DFT results

r2SCAN+U+rVV10 predicts that the (11-1) surface of C6H12CaMnO12 in C2/c (ending in H (out of CaCH2O) over O, HO (out of H2O), H (out of H2O), CaCHO (out of CaCH2O) and HO) has an energy of occupied surface states above the valence band maximum of 0.49 eV and a directionally averaged tensile surface stress of 0.2 N/m.
DFT-HSE06 gives a pair made of a F-for-O substitution and a Hf vacancy in monoclinic HfO2 in P21/c (remark: the host may rearrange around F_O–v_Hf(-1); the host may rearrange around v_Hf(-2)) an association energy (positive = bound) for F_O⁺ + V_Hf²⁻ → (F_O-V_Hf)⁻ of 1.38 eV.
r2SCAN with HSE06 band edges gives a Mg-for-Na substitution in orthorhombic sodium copper titanium sulfide (NaCuTiS3) in Pnma (in the growth environment that most promotes this defect) (remark: further charges may be stable) a defect formation energy with E_F halfway between the VBM and CBM of 0.58 eV.
DFT-r2SCAN gives In on Ga's site next to Zn on Ga's site in wurtzite GaN in P63mc an association energy (positive = bound) for In_Ga⁰ + Zn_Ga⁰ → (In_Ga-Zn_Ga)⁰ of 0.01 eV and an association energy (positive = bound) for In_Ga⁰ + Zn_Ga⁻ → (In_Ga-Zn_Ga)⁻ of -0.01 eV.
DFT-r2SCAN gives the (100) surface of Tm2Mo2C3 in C2/m (ending in Tm over Mo) a work function φ of 4.10 eV.
r2SCAN+rVV10 with HSE06 band edges gives Nb vacancy in Cs5Nb2S4Cl9 in Immm (in the growth that favours it most) (remark: further charges may be stable) an E_form at the VBM (q = 0) of 2.31 eV, an E_form at the VBM (q = -1) of 3.10 eV, an E_form at the VBM (q = -2) of 4.49 eV and an E_form at the VBM (q = -3) of 6.50 eV.
DFT-r2SCAN gives the (101) surface plane of tetragonal holmium rhodium silicide (HoRh2Si2) in I4/mmm (terminated by a half layer of Ho over Rh) a directionally averaged tensile surface stress of 0.3 N/m.
DFT-r2SCAN gives the (111) pyrite-type PtP2 surface (terminated by 3 P over P, from the bulk band edges) an E_vac − E_VBM of 5.70 eV.
DFT-r2SCAN predicts that the (11-20) 3R delafossite YCuO2 surface (terminated by YCuO2 over YCuO2) has an energy of occupied surface states above the valence band maximum of 0.34 eV, an onset of empty surface states below the bulk CB edge of 0.21 eV and a directionally averaged tensile surface stress of -0.2 N/m.
PBE0 gives a pair made of a Ga vacancy and a H interstitial defect in β-Ga2O3 in C2/m (remark: v_Ga–H_i(+2) can rearrange into a lower defect; the host may rearrange around v_Ga–H_i(+2); v_Ga–H_i can rearrange into a lower defect; v_Ga(+1) can rearrange into a lower defect; the host may rearrange around v_Ga(+1); v_Ga can rearrange into a lower defect) an association energy (positive = bound) for V_Ga⁺ + H_i⁺ → (V_Ga-H_i)²⁺ of 1.17 eV.
DFT-r2SCAN gives a neutral N vacancy in antiperovskite Sc3AlN (μ_N at the N-rich limit) a formation enthalpy of 5.35 eV.
r2SCAN with HSE06 band edges predicts that a Sn-for-Zr substitution in polar orthorhombic ZrO2 (in the growth environment that most promotes this defect) (remark: further charges may be stable) has an E_form at the VBM (q = 0) of 0.62 eV, an E_form at the VBM (q = -1) of 5.20 eV and an E_form at the VBM (q = -2) of 9.32 eV.
DFT-HSE06 gives a Se vacancy in monoclinic GeSeS in P21/c a (2+/0) defect level above the top of the valence band of 0.59 eV, a (2+/0) defect level below the bottom of the conduction band of 2.02 eV, an acceptor ionization energy (0/-) of 2.11 eV, a (0/-) defect level below the bottom of the conduction band of 0.50 eV, a (-/2-) defect level above the top of the valence band of 2.14 eV and a (-/2-) defect level below the bottom of the conduction band of 0.48 eV.
DFT-HSE06 predicts that a random alloy of Sr0.1Ba0.9WO4 in I41/a has a conduction band edge near k = (0.36, 0.54, 0) relative to the VBM of 6.41 eV and a conduction band edge near k = (0.3, 0.06, 1) relative to the VBM of 6.58 eV.
DFT-r2SCAN gives the (0001) surface plane of rhombohedral lithium barium magnesium silicide (Li2BaMg2Si2) in R-3m (terminated by a half layer of Ba over Si) a γ_surf of 0.76 J m⁻².
DFT-r2SCAN predicts that the (110) monoclinic Rb2Ag(SCN)3 surface in P21/c (terminated by Rb over N and N) has an outward relaxation of surface Rb atoms relative to the slab center of -0.30 Å.
r2SCAN+rVV10 predicts that an isolated Co solute atom in cubic europium indium oxide (Eu3InO) in Pm-3m (remark: it replaces In) has an E_sol at the solubility limit of 0.73 eV, a volume change ΔV of -6.8 Å³ per solute atom and a solute magnetic moment of -1.8 Bohr magnetons.
DFT-r2SCAN predicts that the (111) surface plane of monoclinic strontium oxide (SrO2) in C2/c (terminated by O over Sr, O and O) has a γ_surf of 0.65 J m⁻².
r2SCAN+rVV10 with HSE06 band edges predicts that a H interstitial defect in rhombohedral Mg2P2Se6 in R-3 (in the growth environment that most promotes this defect) has an E_form at the VBM (q = +1) of 0.44 eV, an E_form at the VBM (q = 0) of 2.12 eV and an E_form at the VBM (q = -1) of 3.07 eV.
DFT-r2SCAN predicts that a dilute W solute in Ag in Fm-3m (remark: it replaces Ag) has a solution energy relative to the elemental solute of 3.61 eV, an E_sol at the solubility limit of 3.61 eV, a volume change ΔV of -0.7 Å³ per solute atom, a solute magnetic moment of 1.9 Bohr magnetons and a strongest solute–vacancy binding energy among neighboring sites of -0.15 eV.
r2SCAN with HSE06 band edges gives a Te vacancy in marcasite FeTe2 (remark: further charges may be stable) a (-/2-) defect level above the top of the valence band of 0.65 eV, a (-/2-) defect level below the bottom of the conduction band of 0.44 eV, a (2-/3-) defect level above the top of the valence band of 0.69 eV and a (2-/3-) defect level below the bottom of the conduction band of 0.40 eV.
r2SCAN with HSE06 band edges gives Sr on the Cu site in rhombohedral Sr2CuO2Br in R-3m a (+/0) defect level above the top of the valence band of 3.41 eV, a donor ionization energy (+/0) of 0.78 eV, an acceptor ionization energy (0/-) of 3.85 eV and a (0/-) defect level below the bottom of the conduction band of 0.33 eV.
DFT-r2SCAN predicts that the (110) B2 SmZn surface (terminated by SmZn over SmZn) has a work function φ of 3.32 eV.
DFT-HSE06 gives a N-for-Se substitution in rhombohedral thallium dysprosium selenide (TlDySe2) in R-3m (remark: 4f levels left out) an acceptor ionization energy (0/-) of 0.00 eV and a (0/-) defect level below the bottom of the conduction band of 1.70 eV.
DFT-HSE06 predicts that a random alloy of Sb2S1.875Se1.125 in Pnma has a computed E_g (with SOC) of 1.62 eV, a computed smallest direct gap of 1.83 eV and a computed band-gap bowing of 0.14 eV.
DFT-HSE06 predicts that a disordered solid solution of La0.25Bi0.75VO4 in I41/amd has a computed E_g (with SOC) of 3.87 eV, a computed band-gap bowing of 0.66 eV and an E_g bowing b including spin-orbit effects of 0.91 eV.
r2SCAN with HSE06 band edges predicts that Y on Ta's site in B-Ta2O5 in C2/c (in the growth that favours it most) (remark: further charges may be stable) has a defect formation energy with E_F halfway between the VBM and CBM of 2.11 eV.
DD-RSH-CAM gives a N-for-S substitution in monoclinic strontium yttrium silver sulfide (Sr2YAg5S6) in C2/m (lattice site 4i, frac. coords [0.13, 0, 0.45]) (remark: further charges may be stable) a (+/-) defect level above the top of the valence band of 0.62 eV and a (+/-) defect level below the bottom of the conduction band of 2.14 eV.
DFT-HSE06 gives the (110) surface plane of orthorhombic gadolinium lutetium oxide (GdLuO3) in Pnma (terminated by Gd (out of GdO) over O, O (out of GdO), O, 2 Lu, O, GdO, O, O, GdO and O, from the bulk band edges) an electron affinity of -1.03 eV.
r2SCAN+rVV10 with HSE06 band edges gives Li on Ge's site in α-GeSe in Pnma an acceptor ionization energy (0/-) of 0.04 eV and a (0/-) defect level below the bottom of the conduction band of 1.31 eV.
DFT-r2SCAN predicts that the (010) surface of Cu2CdSnSeS3 in Cm (ending in CdSnSeS over CuS, from the bulk band edges) has an electron affinity of 5.03 eV.
RPA+ on r2SCAN's orbitals gives interstitial B (B_i) diffusion in rock-salt MgO (1- charge state, unpaired electrons: 2) (remark: this method missed its lab check) an activation energy for 3D migration of 2.98 eV.